Simulation summary

formula, symmetry, functional, remark, orientationally averaged effective hole mass (harmonic average) [m_0]
Cs2KMoBr4F2, "I4/mmm, tetragonal", HSEsol, doubtful, 3.448